First-principles data

Within HSE06 on r2SCAN geometries, an O atom (bonded to 2 In, 1 Ga and 1 Zn at 2.00 to 2.45 Å) in a-InGaZnO₄ (cooling rate 270 K/ps) (sample 8, generated by quenching, no defect introduced) (remark: such values missed their lab check; a learned potential made the glass) is found to have an oxygen-17 quadrupolar coupling C_Q of 2.76 MHz.